Simulation summary

GaGeO3 (P-31m, #162), temperature: 300; Boltzmann equation in PET-MAD, on a structure that the potential relaxed and DFT didn't; wave-like tunneling fraction of κ_L at 300 K from the Boltzmann transport equation with a machine learning potential 1.71 %; relative contribution of four-phonon processes to the scattering of heat-carrying modes at 300 K, from the Boltzmann transport equation with a machine-learned potential 3.1 %; MLIP-BTE mean free path Λ_50 at 50% thermal conductivity accumulation at 300 K 134.4 nm; phonon thermal conductivity along a at 300 K from the BTE with MLIP force constants 26.20 W m-1 K-1; lattice thermal conductivity along the b axis at 300 K from the Boltzmann transport equation with a machine-learning potential 26.20 W m-1 K-1; lattice contribution to the c-axis thermal conductivity at 300 K from Boltzmann transport theory with a machine learning potential (MLP) 15.31 W m-1 K-1
RbCdScTe3 (Cmcm, #63); r2SCAN+rVV10; bulk elastic modulus 24 GPa
VO2(B) (C2/m); HSE06 hybrid DFT; calculated smallest direct gap 1.31 eV
Gd3FeO6 (Cmc21); HSE06, on the structure from r2SCAN; ε_∞ 4.07
DyNiAl (P-62m); r2SCAN meta-GGA; width of the hyperbolic energy window 0.00 eV; C* 2; lightness index L* 79; CIELAB a* -2; b* -1; lowest principal plasma energy 2.98 eV
BaAgInSn2 (I4mm); r2SCAN meta-GGA; volumetric mass density 6.91 g cm⁻³; decomposition energy (negative if stable) 7 meV atom⁻¹; energy of cohesion 3.21 eV per atom; D(E_F) 0.37 per eV per atom
Bi2ScSe4Cl (C2/m, #12); strained cells' levels (r2SCAN, without spin-orbit coupling); conduction-band deformation potential 2.2 eV
H-phase Ti2AlN; r2SCAN meta-GGA; electron–phonon coupling constant times mean square phonon energy (r2SCAN, including any spin–orbit correction) 496 meV²; ω_log (r2SCAN, with any SOC correction) 36.1 meV
Bi4Te3S3 (R3m, #160); Boltzmann equation in r2SCAN+rVV10; fraction of the phonon thermal conductivity carried by interband tunneling at 300 K (r2SCAN BTE) 12.00 %; average phonon linewidth-to-frequency ratio at 300 K from the Boltzmann transport equation with r2SCAN 4.30 %; average κ_L at 300 K (BTE, r2SCAN) 1.60 W m-1 K-1
galena (lead sulfide); HSE06 with spin-orbit coupling; calculated energy gap 0.3 eV; vs observed: band gap = 0.4 eV (bulk)
CdMn4Se8(210) (F-43m, #216); r2SCAN meta-GGA; specific surface energy 0.4 J/m²
Y3ScO6 (Ia-3, #206), temperature: 600; r2SCAN meta-GGA; phonon thermal conductivity κ_ph in the direction where it is highest, from the Boltzmann equation with r2SCAN at 600 K 4.49 W m-1 K-1; Tr(κ_L)/3 of the isotopically pure material at 600 K (BTE, r2SCAN functional) 4.50 W m-1 K-1; r2SCAN BTE 4ph share of heat-carrying phonon scattering at T = 600 K 3.9 %; phonon mean free path at which the normalized cumulative κ_L reaches 0.5 (BTE with r2SCAN, T = 600 K) 30.7 nm; κ_ph,a (600 K, r2SCAN BTE) 4.49 W m-1 K-1; phonon thermal conductivity along b at 600 K from r²SCAN Boltzmann transport calculations 4.49 W m-1 K-1